- hexagonal KSc(C2O4)2·2H2O [P6_222, No. 180]: DD-r2SCANH theoretical band gap 7.97 eV
- Au3IrI6 [R-3]: r2SCAN+D4 theoretical band gap 1.63 eV
- CsBaAsP6 [P1]: HSE06 theoretical band gap 2.37 eV
- cubic MgNa6Si8 [Pa-3, No. 205]: HSE06 theoretical band gap 2.29 eV
- orthorhombic F6PaRb [Cmme, No. 67]: HSE06 theoretical band gap 6.46 eV
- rhombohedral InSnTe [R-3m, No. 166]: HSE06 theoretical band gap 0.28 eV
- monoclinic LiNdS2 [Cm, No. 8]: HSE06 (remark: 4f levels left out) theoretical band gap 0.93 eV
- SnGe2P4 [I-4]: HSE06 theoretical band gap 0.87 eV